First-principles data

compound & symmetry & case & theory & remark & result \\
\hline
Sc15VRu8OsPt7 & R3m & (01-18) surface & GGA-PBEsol & - & surface energy γ 2.15 J/m² \\
monoclinic Hf$_{2}$Au$_{3}$KO$_{6}$ & C2/m, #12 & - & r²SCAN & - & magnetic moment per atom 0.00 μB per atom \\
monoclinic VZr$_{2}$CrN$_{4}$ & Cm, #8 & (30-1) face & r²SCAN & - & surface energy γ 1.51 J/m² \\
triclinic Ba$_{31}$O$_{31}$HBr & P1, #1 & - & r²SCAN & - & K$_{0}$ 66 GPa \\
orthorhombic WOTe$_{7}$Cl$_{5}$ & Pcca, #54 & (210) face & r2SCAN+rVV10 & - & ionization potential (IP) 5.33 eV \\
rhombohedral Ru$_{4}$Na$_{3}$O$_{12}$ & R-3, #148 & - & r²SCAN & - & modulus of rigidity 40 GPa; Young's modulus E 103 GPa \\
hexagonal GaCo$_{3}$Sc$_{2}$ & P6$_{3}$/mmc, #194 & (11-22) face & r²SCAN & - & surface energy γ 1.97 J/m² \\
tetragonal Ti$_{2}$Na$_{2}$As$_{2}$O & I4/mmm, #139 & - & r²SCAN & - & largest local moment 0.49 μ_B; saturation magnetic polarisation J$_{s}$ 0.00 T; energy by which FM order is favored over the best competing order -20 meV per magnetic atom \\
Cd4Se3S & I-42m & - & r²SCAN & - & K$_{0}$ 54 GPa \\
rhombohedral TiFe$_{8}$O$_{14}$ & R3, #146 & - & r2SCAN+U & - & average volume per atom 10.3 Å3/atom \\
Ag3Sn5P6 & I-43m & - & r²SCAN & - & average volume per atom 23.3 Å3/atom \\
rhombohedral Au$_{2}$Os$_{2}$Hf$_{3}$ & R3, #146 & - & r²SCAN & - & formation enthalpy -0.50 eV per atom \\
cubic AlBe$_{4}$Co & F-43m, #216 & - & r²SCAN & - & formation enthalpy -0.33 eV per atom \\
tetragonal ordered Sn$_{0.25}$Ge$_{0.5}$Si$_{0.25}$ & I-42d, #122 & (100) face & r²SCAN & - & surface energy γ 1.00 J/m² \\
hexagonal Hf$_{3}$Sc$_{2}$Si$_{3}$ & P6$_{3}$/mcm, #193 & (10-11) face & r²SCAN & - & surface energy γ 1.99 J/m² \\
AgCdF3 & Pnma & - & r²SCAN & - & calculated band-gap energy 1.43 eV \\
orthorhombic ZnSr$_{2}$O$_{3}$ & Immm, #71 & - & r2SCAN+U & - & formation enthalpy -2.52 eV per atom \\
B2TeO6 & P-1 & (001) surface & r2SCAN+rVV10 & - & surface energy γ 0.18 J/m² \\
rhombohedral Al$_{4}$Ni$_{14}$Co$_{26}$PrLiB$_{12}$ & R3m, #160 & - & RPBE & on (0001) & areal double-layer capacitance C$_{dl}$ from DFT-RPBE 15.2 μF/cm²; E$_{pzc}$ from RPBE -1.19 V \\
hexagonal Nb$_{2}$Sc$_{3}$Si$_{3}$ & P6$_{3}$/mcm, #193 & - & r²SCAN & - & modulus of rigidity 90 GPa; Young's modulus E 219 GPa \\
tetragonal BiTiZr & I4/mmm, #139 & (110) face & r2SCAN+rVV10 & - & work function 3.31 eV \\
orthorhombic AlIn$_{2}$Sb$_{3}$ & Cmc2$_{1}$, #36 & - & r2SCAN+rVV10 & - & calculated band-gap energy 0.76 eV \\
Zr6Pb3C4 & P-6m2 & - & r²SCAN & - & formation enthalpy -0.79 eV per atom \\
orthorhombic Sr$_{2}$Ta$_{2}$O$_{7}$ (strontium pyrotantalate) & Cmc2$_{1}$, #36 & (010) face & r2SCAN+rVV10 & - & ionization potential (IP) 6.82 eV \\